Hf$_2$Ti$_2$Al$_3$ [Cmmm], sodium atom occupying a hafnium lattice site, 1 out of 8 | r2SCAN+D3(BJ)-ATM | electronic density of states near the Fermi level (within about 0.4 eV) 0.634 states/eV per atom